Relaxed structures from a DFT study of the Ga vacancy at the As core of the Frank partial of vacancy type in GaAs (F-43m)

They can include metastable forms and reference structures, such as a clean host or a free molecule. Learned potentials proposed many of the starting structures, and made any amorphous part.

The defect in the dipole's cell (As308Ga307, charge -3), relaxed in r2SCAN:
615
Lattice="21.3215 -21.2769 -1.8854 20.0624 21.2769 1.9412 0 0 16.0337" pbc="T T T"
Ga 26.296 -11.038 0.035
As 26.3 -8.577 0.033
As 12.43 -7.896 0.049
Ga 21.706 -7.753 0.049
Ga 28.55 -7.606 0.014
As 33.076 -7.463 0.04
Ga 14.803 -7.366 0.046
Ga 7.899 -6.575 0.046
As 21.715 -5.309 0.046
As 28.538 -5.197 0.023
As 14.827 -4.933 0.03
Ga 24.016 -4.535 0.037
Ga 17.177 -4.33 0.049
As 7.968 -4.103 0.045
Ga 30.588 -3.861 0.033
Ga 10.319 -3.406 -0.017
Ga 3.369 -2.956 0.031
As 24.076 -2.101 0.036
Ga 29.544 -1.695 0.046
Ga 19.542 -1.184 0.047
Ga 26.356 -1.248 0.024
As 3.526 -0.473 0.032
As 19.106 -18.341 0.091
Ga 21.495 -17.582 0.095
As 21.584 -15.117 0.073
Ga 23.945 -14.342 0.066
Ga 16.946 -14.093 0.075
As 23.974 -11.876 0.051
As 17.002 -11.628 0.065
Ga 19.349 -10.943 0.061
Ga 12.424 -10.358 0.059
As 19.381 -8.493 0.055
Ga 35.273 -6.263 0.06
As 35.293 -3.736 0.053
Ga 37.645 -2.852 0.061
As 17.222 -1.908 0.053
As 37.716 -0.353 0.052
Ga 8.399 0.206 0.124
Ga 12.632 -0.949 0.174
Ga 9.457 7.561 1.814
As 14.092 7.579 1.911
As 9.533 10.019 1.884
Ga 11.683 11.324 1.925
As 27.476 -11.791 2.049
Ga 29.691 -10.631 2.028
As 22.851 -8.584 2.049
As 29.769 -8.171 2.035
Ga 25.162 -7.757 2.04
Ga 11.322 -6.92 2.047
As 25.165 -5.304 2.038
Ga 20.608 -4.454 2.049
As 11.335 -4.442 2.049
Ga 27.432 -4.377 2.026
As 31.914 -4.286 2.034
As 4.508 -3.835 2.04
Ga 34.061 -2.937 2.05
As 27.733 -1.945 2.028
Ga 22.969 -1.247 2.04
As 34.076 -0.298 2.042
Ga 38.962 0.452 2.049
Ga 31.889 1.004 2.035
As 22.998 1.181 2.05
As 16.216 1.362 2.038
Ga 25.315 1.945 2.037
Ga 18.514 2.105 2.029
As 4.96 2.813 2.025
As 32.16 3.486 2.022
Ga 34.543 4.04 2.024
As 25.309 4.356 2.028
Ga 27.655 4.929 2.023
Ga 20.837 5.312 2.032
As 7.349 6.181 1.96
As 34.651 6.528 2.011
As 27.728 7.366 2.008
As 20.847 7.748 2.001
Ga 30.105 7.88 2.008
Ga 23.165 8.492 2.001
Ga 16.319 8.552 1.973
As 30.125 10.337 1.998
As 23.199 10.936 1.988
As 16.303 11 1.953
Ga 25.542 11.633 1.991
Ga 18.605 11.853 1.97
As 25.591 14.083 1.981
As 18.64 14.312 1.959
Ga 20.981 15.101 1.97
As 21.056 17.561 1.963
As 22.671 -18.409 2.108
Ga 17.938 -17.488 2.093
As 25.115 -15.152 2.078
As 18.063 -15.008 2.078
Ga 20.426 -14.276 2.077
Ga 27.458 -14.293 2.057
As 20.484 -11.811 2.064
As 13.542 -11.313 2.052
Ga 22.823 -11.043 2.056
Ga 15.896 -10.702 2.065
As 15.918 -8.251 2.059
Ga 18.266 -7.614 2.057
As 8.973 -7.541 2.054
Ga 31.896 -6.792 2.051
As 18.29 -5.176 2.055
Ga 13.739 -4.073 2.05
Ga 6.895 -3.145 2.051
As 20.665 -2.016 2.051
Ga 16.121 -1.054 2.057
As 7.104 -0.642 2.099
Ga 4.782 0.311 2.051
Ga 7.374 3.605 2.054
As 18.549 4.524 2.069
As 13.763 -1.656 2.191
Ga 13.928 5.179 2.186
As 11.519 4.721 2.601
As 12.615 1.525 3.12
As 10.837 6.886 3.689
Ga 12.906 8.243 3.906
As 12.902 10.682 3.923
As 15.153 14.239 3.947
As 19.979 20.874 3.944
Ga 12.438 -10.376 4.049
As 26.291 -8.573 4.049
As 12.451 -7.924 4.025
Ga 28.528 -7.576 4.03
As 33.087 -7.486 4.048
As 21.718 -5.311 4.05
As 28.525 -5.178 4.036
Ga 24.018 -4.536 4.043
Ga 30.586 -3.863 4.037
Ga 3.354 -2.961 4.037
As 24.076 -2.103 4.043
Ga 29.54 -1.695 4.032
Ga 26.359 -1.259 4.044
As 3.472 -0.478 4.022
As 37.712 -0.353 4.049
Ga 1.146 0.393 4.008
As 30.562 0.498 4.044
Ga 35.365 0.517 4.035
As 26.408 1.133 4.049
Ga 21.841 2.021 4.039
Ga 14.832 2.091 3.983
As 35.619 3.052 4.031
Ga 3.744 3.645 4.008
As 28.74 4.11 4.046
As 21.915 4.455 4.044
Ga 31.127 4.486 4.04
Ga 24.226 5.193 4.046
As 31.209 6.947 4.017
Ga 33.571 7.5 4.012
As 24.274 7.625 4.005
As 17.425 7.764 4.001
Ga 26.615 8.286 3.99
Ga 19.722 8.579 4.007
As 26.649 10.722 3.989
As 19.745 11.028 3.983
Ga 29.023 11.277 3.998
Ga 15.13 11.758 3.957
Ga 22.073 11.796 3.989
As 22.124 14.251 3.978
Ga 24.479 14.976 3.987
Ga 17.468 15.124 3.96
As 17.511 17.595 3.952
Ga 19.879 18.396 3.96
As 19.102 -18.342 4.103
Ga 21.49 -17.583 4.112
As 21.579 -15.117 4.088
Ga 23.939 -14.342 4.082
Ga 16.945 -14.101 4.078
As 23.966 -11.875 4.065
As 17.003 -11.635 4.064
Ga 26.283 -11.035 4.052
Ga 19.35 -10.946 4.066
As 19.384 -8.496 4.057
Ga 21.709 -7.755 4.053
Ga 14.812 -7.352 4.07
Ga 7.871 -6.617 4.061
Ga 35.278 -6.27 4.061
As 14.838 -4.913 4.078
Ga 17.183 -4.305 4.058
As 7.914 -4.151 4.069
As 35.292 -3.74 4.05
Ga 37.643 -2.853 4.065
As 17.238 -1.879 4.066
Ga 19.551 -1.167 4.053
As 19.531 1.265 4.072
As 8.55 2.608 4.083
As 15.148 4.472 4.125
Ga 17.404 5.328 4.066
Ga 10.286 -3.607 4.163
Ga 12.632 -0.607 4.196
Ga 8.22 0.109 4.195
Ga 11.053 3.004 4.301
Ga 28.628 1.812 4.8
As 10.321 -1.206 4.867
Ga 9.558 7.316 5.819
As 9.604 9.869 5.849
As 7.344 6.134 5.922
Ga 11.693 11.292 5.928
As 27.492 -11.806 6.045
Ga 29.724 -10.669 5.97
As 29.781 -8.191 6.011
Ga 31.905 -6.796 6.045
As 25.164 -5.298 6.05
Ga 27.433 -4.371 6.045
As 31.914 -4.284 6.044
As 4.471 -3.851 6.049
As 27.751 -1.943 6.046
Ga 22.96 -1.255 6.045
Ga 4.651 0.328 6.047
Ga 31.953 0.881 6.044
As 22.936 1.174 6.039
Ga 25.226 1.907 6.033
As 4.941 2.813 6.015
As 32.159 3.42 6.031
Ga 7.372 3.581 6.049
Ga 34.529 4.029 6.031
As 25.344 4.339 6.031
Ga 27.676 5.058 6.027
Ga 20.801 5.292 6.048
As 34.649 6.518 6.016
As 13.986 7.514 5.959
As 27.711 7.458 6.014
As 20.854 7.734 6.005
Ga 30.106 7.897 6.015
Ga 16.235 8.509 5.997
Ga 23.168 8.482 6.008
As 30.133 10.35 6.006
As 23.192 10.923 5.995
As 16.281 10.974 5.973
Ga 25.537 11.595 6
Ga 18.586 11.841 5.984
As 25.571 14.046 5.994
As 18.628 14.303 5.97
Ga 20.97 15.095 5.978
As 21.043 17.556 5.969
As 22.682 -18.407 6.12
Ga 17.933 -17.486 6.104
As 25.134 -15.15 6.084
As 18.059 -15.005 6.088
Ga 20.42 -14.273 6.088
Ga 27.498 -14.318 6.065
As 20.479 -11.807 6.075
As 13.542 -11.322 6.058
Ga 22.818 -11.039 6.069
Ga 15.9 -10.724 6.067
As 22.847 -8.579 6.061
As 15.931 -8.28 6.056
Ga 25.158 -7.75 6.052
As 8.974 -7.566 6.065
Ga 18.272 -7.62 6.059
Ga 11.36 -7.078 6.057
As 18.297 -5.184 6.054
As 11.402 -4.655 6.068
Ga 20.611 -4.46 6.053
Ga 13.727 -3.979 6.077
Ga 6.843 -3.166 6.076
Ga 34.081 -2.959 6.057
As 20.661 -2.025 6.055
As 13.808 -1.53 6.145
Ga 16.16 -1.017 6.084
As 6.903 -0.647 6.119
As 34.142 -0.333 6.052
Ga 38.948 0.452 6.06
As 16.003 1.382 6.079
Ga 18.343 2.107 6.061
As 18.501 4.531 6.082
Ga 13.867 5.065 6.11
As 12.096 3.42 6.439
Ga 28.625 1.813 7.275
As 10.35 -1.201 7.428
As 10.702 6.848 7.878
As 12.876 10.659 7.948
Ga 28.551 -7.606 8.031
As 28.539 -5.198 8.04
As 14.854 -4.954 8.038
Ga 30.59 -3.862 8.049
Ga 10.288 -3.632 8.003
Ga 26.353 -1.249 8.039
Ga 8.271 0.17 8.044
Ga 1.131 0.396 8.032
As 30.558 0.5 8.041
As 26.401 1.14 8.026
As 19.554 1.261 8.029
Ga 21.855 2.018 8.044
As 35.617 3.052 8.039
Ga 3.767 3.648 8.02
As 28.737 4.115 8.014
As 21.921 4.452 8.044
Ga 31.125 4.485 8.018
Ga 24.228 5.188 8.019
As 31.208 6.945 8.017
Ga 33.571 7.495 8.015
As 24.269 7.619 8.018
As 17.442 7.775 7.994
Ga 12.808 8.2 7.954
Ga 26.61 8.275 8.035
Ga 19.734 8.582 8
As 26.64 10.708 8.015
As 19.748 11.028 7.988
Ga 29.013 11.259 8.013
Ga 15.102 11.758 7.968
Ga 22.072 11.792 7.995
As 15.144 14.244 7.96
As 22.112 14.244 7.986
Ga 24.463 14.961 7.993
Ga 17.46 15.128 7.97
As 17.506 17.599 7.96
Ga 19.873 18.4 7.971
As 19.968 20.878 7.958
As 19.103 -18.341 8.111
Ga 21.491 -17.581 8.117
As 21.582 -15.116 8.092
Ga 23.943 -14.34 8.086
Ga 16.945 -14.095 8.091
As 23.973 -11.874 8.069
As 17.002 -11.63 8.079
Ga 26.296 -11.037 8.053
Ga 19.348 -10.941 8.077
Ga 12.437 -10.419 8.073
As 26.299 -8.576 8.051
As 19.38 -8.49 8.07
As 12.461 -7.98 8.063
Ga 21.705 -7.752 8.065
As 33.078 -7.466 8.061
Ga 14.818 -7.383 8.051
Ga 7.869 -6.626 8.069
Ga 35.274 -6.264 8.079
As 21.714 -5.307 8.061
Ga 24.014 -4.533 8.053
Ga 17.193 -4.325 8.059
As 7.913 -4.164 8.07
As 35.293 -3.737 8.071
Ga 3.345 -2.96 8.052
Ga 37.643 -2.851 8.08
As 24.072 -2.099 8.05
As 17.257 -1.907 8.069
Ga 29.544 -1.696 8.062
Ga 19.558 -1.171 8.064
As 3.444 -0.475 8.054
As 37.715 -0.353 8.073
Ga 35.367 0.517 8.067
As 8.576 2.789 8.071
As 15.104 4.51 8.139
Ga 17.372 5.345 8.091
Ga 12.676 -0.606 8.166
Ga 14.931 2.104 8.224
Ga 10.691 4.341 8.199
As 12.594 1.737 8.928
Ga 9.466 7.558 9.83
As 9.537 10.017 9.905
Ga 11.686 11.321 9.947
Ga 29.691 -10.631 10.044
Ga 11.338 -7.02 10.037
As 11.359 -4.589 10.027
Ga 27.43 -4.375 10.041
Ga 13.737 -4.113 10.041
As 27.731 -1.944 10.043
Ga 4.742 0.31 10.031
As 22.994 1.181 10.046
Ga 25.311 1.942 10.044
As 4.96 2.81 10.037
As 32.16 3.486 10.039
Ga 34.543 4.04 10.041
As 25.304 4.352 10.042
Ga 27.65 4.923 10.039
Ga 20.823 5.305 10.048
As 7.359 6.167 9.97
As 34.65 6.527 10.028
As 27.723 7.357 10.024
As 14.082 7.639 9.955
As 20.843 7.743 10.017
Ga 30.101 7.87 10.024
Ga 23.158 8.48 10.019
Ga 16.321 8.574 9.991
As 30.125 10.323 10.016
As 23.187 10.922 10.004
As 16.304 11.017 9.974
Ga 25.527 11.608 10.009
Ga 18.606 11.861 9.988
As 25.565 14.052 9.999
As 18.635 14.316 9.977
Ga 20.974 15.1 9.988
As 21.039 17.558 9.979
As 22.679 -18.411 10.124
Ga 17.937 -17.487 10.113
As 25.119 -15.155 10.093
As 18.062 -15.006 10.097
Ga 20.425 -14.274 10.096
Ga 27.464 -14.3 10.066
As 20.481 -11.808 10.082
As 27.478 -11.794 10.063
As 13.544 -11.325 10.086
Ga 22.821 -11.041 10.074
Ga 15.897 -10.709 10.082
As 22.848 -8.582 10.067
As 15.922 -8.261 10.074
As 29.769 -8.17 10.054
Ga 25.16 -7.755 10.056
As 8.966 -7.568 10.073
Ga 18.267 -7.614 10.075
Ga 31.897 -6.792 10.069
As 25.162 -5.302 10.055
As 18.293 -5.177 10.074
Ga 20.608 -4.454 10.066
As 31.914 -4.287 10.052
As 4.492 -3.843 10.051
Ga 6.874 -3.148 10.071
Ga 34.062 -2.938 10.069
As 20.669 -2.017 10.068
As 13.78 -1.724 10.076
Ga 22.97 -1.247 10.059
Ga 16.116 -1.09 10.067
As 7.03 -0.642 10.064
As 34.077 -0.298 10.062
Ga 38.957 0.452 10.077
Ga 31.888 1.004 10.052
As 16.263 1.307 10.099
Ga 18.519 2.095 10.062
Ga 7.392 3.583 10.069
As 18.537 4.523 10.068
Ga 13.966 5.243 10.162
As 11.555 4.731 10.606
As 10.302 -1.249 11.249
As 12.763 1.484 11.453
As 10.838 6.876 11.714
Ga 12.893 8.248 11.95
Ga 28.525 -7.573 12.047
Ga 10.258 -3.542 11.997
Ga 29.538 -1.692 12.043
Ga 12.545 -0.843 12.03
As 3.502 -0.478 12.046
Ga 1.17 0.39 12.036
Ga 15.035 2.123 12.026
Ga 3.755 3.64 12.023
As 31.208 6.945 12.036
Ga 33.572 7.493 12.037
As 24.27 7.619 12.023
As 17.432 7.776 12.016
Ga 26.61 8.275 12.008
Ga 19.727 8.584 12.022
As 12.896 10.687 11.96
As 26.639 10.707 12.006
As 19.744 11.031 12.001
Ga 29.012 11.259 12.016
Ga 15.128 11.757 11.982
Ga 22.07 11.794 12.007
As 15.152 14.239 11.97
As 22.115 14.247 11.995
Ga 24.467 14.969 12.003
Ga 17.466 15.123 11.982
As 17.508 17.595 11.972
Ga 19.875 18.396 11.983
As 19.97 20.874 11.98
As 19.107 -18.341 12.121
Ga 21.497 -17.585 12.127
As 21.581 -15.118 12.104
Ga 23.942 -14.344 12.097
Ga 16.943 -14.098 12.099
As 23.965 -11.876 12.081
As 17 -11.632 12.087
Ga 26.283 -11.037 12.066
Ga 19.348 -10.944 12.085
Ga 12.434 -10.372 12.082
As 26.29 -8.574 12.064
As 19.381 -8.494 12.078
As 12.444 -7.923 12.063
Ga 21.707 -7.754 12.072
As 33.084 -7.48 12.071
Ga 14.81 -7.367 12.084
Ga 7.862 -6.615 12.076
Ga 35.278 -6.269 12.083
As 21.715 -5.31 12.069
As 28.523 -5.175 12.052
As 14.837 -4.936 12.077
Ga 24.016 -4.535 12.062
Ga 17.181 -4.322 12.083
As 7.903 -4.161 12.082
Ga 30.584 -3.859 12.053
As 35.292 -3.739 12.071
Ga 3.361 -2.96 12.055
Ga 37.643 -2.853 12.086
As 24.075 -2.102 12.063
As 17.238 -1.899 12.081
Ga 26.358 -1.259 12.061
Ga 19.551 -1.176 12.073
As 37.713 -0.353 12.076
Ga 8.364 0.025 12.094
As 30.562 0.5 12.062
Ga 35.365 0.519 12.057
As 26.405 1.133 12.06
As 19.586 1.255 12.078
Ga 21.881 2.018 12.055
As 8.57 2.574 12.087
As 35.618 3.054 12.051
As 28.738 4.11 12.063
As 15.164 4.507 12.125
As 21.916 4.452 12.057
Ga 31.126 4.485 12.057
Ga 24.225 5.189 12.062
Ga 17.423 5.345 12.069
Ga 11.042 3.065 12.341
Ga 28.625 1.812 12.816
Ga 9.547 7.319 13.829
As 7.345 6.13 13.934
As 9.6 9.87 13.87
Ga 29.717 -10.665 13.985
As 29.779 -8.187 14.027
As 11.345 -4.515 14.034
Ga 4.774 0.304 14.045
As 4.964 2.804 14.024
As 32.158 3.421 14.049
Ga 7.389 3.571 14.047
As 25.346 4.338 14.048
Ga 27.677 5.059 14.045
As 34.648 6.521 14.042
As 13.984 7.471 13.992
As 27.711 7.459 14.033
As 20.857 7.735 14.021
Ga 30.106 7.898 14.034
Ga 16.23 8.488 14.015
Ga 23.17 8.483 14.027
As 30.131 10.349 14.025
As 23.189 10.921 14.012
As 16.277 10.957 13.995
Ga 11.686 11.299 13.956
Ga 25.533 11.593 14.016
Ga 18.583 11.832 14.004
As 25.565 14.041 14.006
As 18.627 14.297 13.99
Ga 20.969 15.093 13.998
As 21.047 17.555 13.989
As 22.695 -18.409 14.134
Ga 17.936 -17.486 14.12
As 25.137 -15.156 14.098
As 18.06 -15.004 14.106
Ga 20.422 -14.273 14.104
Ga 27.496 -14.318 14.076
As 20.48 -11.808 14.091
As 27.49 -11.806 14.06
As 13.536 -11.305 14.092
Ga 22.818 -11.04 14.085
Ga 15.897 -10.717 14.091
As 22.847 -8.58 14.078
As 15.921 -8.273 14.084
Ga 25.158 -7.751 14.068
Ga 18.266 -7.624 14.083
As 8.979 -7.544 14.078
Ga 11.342 -6.961 14.059
Ga 31.899 -6.787 14.064
As 25.164 -5.299 14.067
As 18.291 -5.19 14.082
Ga 20.606 -4.466 14.075
Ga 27.432 -4.37 14.062
As 31.91 -4.276 14.061
Ga 13.713 -4.014 14.065
As 4.5 -3.837 14.063
Ga 6.88 -3.125 14.087
Ga 34.08 -2.955 14.075
As 20.657 -2.03 14.076
As 27.752 -1.941 14.063
As 13.75 -1.565 14.091
Ga 22.959 -1.258 14.068
Ga 16.118 -1.06 14.082
As 7.072 -0.623 14.128
As 34.14 -0.331 14.071
Ga 38.962 0.452 14.082
Ga 31.952 0.883 14.062
As 22.954 1.171 14.063
As 16.165 1.37 14.1
Ga 25.24 1.906 14.055
Ga 18.49 2.118 14.083
Ga 34.528 4.032 14.053
As 18.519 4.536 14.089
Ga 13.84 5.005 14.106
Ga 20.82 5.298 14.067
As 12.123 3.33 14.509
Ga 28.626 1.815 15.294
As 10.408 -0.99 15.394
As 10.684 6.837 15.891
Ga 1.185 0.391 16.046
Ga 3.779 3.639 16.027
As 28.738 4.117 16.031
Ga 31.126 4.488 16.037
Ga 24.238 5.193 16.038
As 31.208 6.948 16.036
Ga 33.568 7.506 16.041
As 24.275 7.625 16.036
As 17.419 7.718 16.011
Ga 12.801 8.18 15.971
Ga 19.72 8.554 16.017
As 12.873 10.643 15.966
As 26.647 10.72 16.031
As 19.741 11.009 16.006
Ga 29.019 11.278 16.029
Ga 15.1 11.748 15.985
Ga 22.069 11.787 16.013
As 15.145 14.237 15.978
As 22.119 14.244 16.003
Ga 24.474 14.973 16.006
Ga 17.461 15.125 15.989
As 17.511 17.597 15.979
Ga 19.882 18.398 15.991
As 19.989 20.876 15.984
As 30.558 0.501 16.058
Ga 35.368 0.518 16.083
As 26.405 1.141 16.052
As 19.597 1.249 16.07
As 14.808 1.935 16.109
Ga 21.891 2.017 16.077
As 8.574 2.825 16.102
As 35.619 3.052 16.056
As 21.931 4.453 16.064
Ga 17.381 5.271 16.117
Ga 26.616 8.286 16.054
Ga 10.695 4.348 16.216
As 15.069 4.389 16.166
